First-principles data

titanium tungsten germanide Ti3WGe8 (space group Amm2, orthorhombic)
functional: SevenNet-0 (machine-learned potential)
remark: doubtful: it relaxed to a cell whose proportions differ from the given one's by over 8%
lowest Γ-point phonon frequency excluding acoustic modes (imaginary reported as negative): 37.64 cm-1

tin carbide Sn15C (space group Amm2, orthorhombic)
functional: SevenNet-0 (machine-learned potential)
lowest Γ-point phonon frequency excluding acoustic modes (imaginary reported as negative): 11.45 cm-1

Ca3PSb (space group Pmm2, orthorhombic)
functional: PET-MAD-S 1.6 (machine-learned potential)
lowest Γ-point phonon frequency excluding acoustic modes (imaginary reported as negative): 62.85 cm-1

magnesium zinc bromide MgZnBr4 (space group Cmmm, orthorhombic)
functional: SevenNet-l3i5 (machine-learned potential)
lowest Γ-point phonon frequency excluding acoustic modes (imaginary reported as negative): -52.59 cm-1

niobium tungsten silicide NbWSi4 (space group F222, orthorhombic)
functional: PET-MAD-S 1.6 (machine-learned potential)
lowest Γ-point phonon frequency excluding acoustic modes (imaginary reported as negative): 181.6 cm-1

cubic indium phosphide (space group F-43m, cubic), (001) plane strained biaxially by -3%
functional: CHGNet 0.3.0 (machine-learned potential)
lowest Γ-point phonon frequency excluding acoustic modes (imaginary reported as negative): 169.1 cm-1

B4 magnesium oxide
functional: GGA-PBEsol
lowest Γ-point phonon frequency excluding acoustic modes (imaginary reported as negative): 190.9 cm-1

barium magnesium telluride Ba2MgTe3 (space group P-6, hexagonal)
functional: PET-OMat-S (machine-learned potential)
lowest Γ-point phonon frequency excluding acoustic modes (imaginary reported as negative): -30.66 cm-1

alpha-quartz silica (space group P3_221, trigonal), (0001) plane strained biaxially by +1%
functional: GGA-PBEsol
lowest Γ-point phonon frequency excluding acoustic modes (imaginary reported as negative): 115.2 cm-1

SiGeO4 (space group I4_1md, tetragonal)
functional: GGA-PBEsol
lowest Γ-point phonon frequency excluding acoustic modes (imaginary reported as negative): 183.1 cm-1

intermetallic ZrNiCu (space group P-62m, hexagonal)
functional: SevenNet-0 (machine-learned potential)
remark: doubtful: it relaxed to a cell whose proportions differ from the given one's by over 8%
lowest Γ-point phonon frequency excluding acoustic modes (imaginary reported as negative): 84.91 cm-1

alpha-lead fluoride
functional: GGA-PBEsol
lowest Γ-point phonon frequency excluding acoustic modes (imaginary reported as negative): 22.87 cm-1
average electronic part of the relative permittivity: 3.719
polarization-averaged long-wavelength refractive index: 1.929
measured: refractive index = 1.847 (9-coordinated Pb, at 589 nm, mean over crystal directions if anisotropic); PbF2 (fluorite, Fm-3m): electronic permittivity = 2.9 (approximate value)

K5CuSb2 (space group R-3m), -2.4% biaxial strain in the (0001) plane
functional: GGA-PBEsol
lowest Γ-point phonon frequency excluding acoustic modes (imaginary reported as negative): 40.62 cm-1

lanthanum platinum titanium sulfide La2PtTiS6 (space group Fm-3m, cubic)
functional: MACE-MPA-0 (machine-learned potential)
lowest Γ-point phonon frequency excluding acoustic modes (imaginary reported as negative): -165.5 cm-1

intermetallic NiCdIn8 (space group C222, orthorhombic)
functional: SevenNet-l3i5 (machine-learned potential)
lowest Γ-point phonon frequency excluding acoustic modes (imaginary reported as negative): 24.23 cm-1

orthorhombic ditungsten carbide, uniaxially strained by -0.8% along [001]
functional: GGA-PBEsol
lowest Γ-point phonon frequency excluding acoustic modes (imaginary reported as negative): 106.5 cm-1

intermetallic TiTaNbRu9 (space group P4mm, tetragonal)
functional: MACE-MPA-0 (machine-learned potential)
lowest Γ-point phonon frequency excluding acoustic modes (imaginary reported as negative): 54.10 cm-1

Fe3Al (triiron aluminide) (space group Fm-3m, cubic), under 10 GPa
functional: MEAM (force field)
lowest Γ-point phonon frequency excluding acoustic modes (imaginary reported as negative): 255.0 cm-1

Ti2N2ClBr (space group Pmm2, orthorhombic)
functional: PBE+D3(BJ)
lowest Γ-point phonon frequency excluding acoustic modes (imaginary reported as negative): 78.36 cm-1

Ca2SnZrO6 (space group Fm-3m)
functional: GGA-PBE
lowest Γ-point phonon frequency excluding acoustic modes (imaginary reported as negative): -225.3 cm-1

barium titanium tantalum oxide Ba2TiTaO6 (space group P4/mmm, tetragonal), shear strain of +3.38% between the [100] and [001] directions
functional: SevenNet-0 (machine-learned potential)
lowest Γ-point phonon frequency excluding acoustic modes (imaginary reported as negative): 87.37 cm-1

sodium lanthanum telluride NaLaTe2 (space group R-3m, rhombohedral)
functional: MACE-MPA-0+D3(BJ) (machine-learned potential)
lowest Γ-point phonon frequency excluding acoustic modes (imaginary reported as negative): 88.84 cm-1

BiScO3 (space group P4mm), at 4 GPa
functional: GGA-PBEsol
lowest Γ-point phonon frequency excluding acoustic modes (imaginary reported as negative): -105.7 cm-1

ruthenium niobium nitride RuNbN2 (space group P4/mmm, tetragonal), under 12 GPa
functional: PET-MAD-S 1.6 (machine-learned potential)
lowest Γ-point phonon frequency excluding acoustic modes (imaginary reported as negative): -231.7 cm-1

intermetallic WNb2 (space group P-3m1, trigonal), (0001) plane strained biaxially by -0.5%
functional: GGA-PBE
lowest Γ-point phonon frequency excluding acoustic modes (imaginary reported as negative): 148.1 cm-1

tin zinc oxide SnZn4O5 (space group R3m, rhombohedral)
functional: MACE-MPA-0 (machine-learned potential)
lowest Γ-point phonon frequency excluding acoustic modes (imaginary reported as negative): 25.07 cm-1

MoSTe (space group R3m, rhombohedral), (0001) plane strained biaxially by +2.4%
functional: PBE+D3(BJ)
lowest Γ-point phonon frequency excluding acoustic modes (imaginary reported as negative): 161.0 cm-1

KNaO (space group F-43m)
functional: PW91
lowest Γ-point phonon frequency excluding acoustic modes (imaginary reported as negative): 157.0 cm-1

intermetallic Mn2Ir3Ni3 (space group P4mm, tetragonal)
functional: PET-OMat-S (machine-learned potential)
lowest Γ-point phonon frequency excluding acoustic modes (imaginary reported as negative): 110.9 cm-1

ThNi2Ge2 (space group I4/mmm), -0.75% biaxial strain in the (001) plane
functional: GGA-PBEsol
lowest Γ-point phonon frequency excluding acoustic modes (imaginary reported as negative): 52.51 cm-1

wurtzite copper hydride, (10-10) plane strained biaxially by +2%
functional: DFT-LDA
lowest Γ-point phonon frequency excluding acoustic modes (imaginary reported as negative): 86.89 cm-1

InSbSe2Te (space group R3m, rhombohedral)
functional: PBE+D3(BJ)
lowest Γ-point phonon frequency excluding acoustic modes (imaginary reported as negative): 47.79 cm-1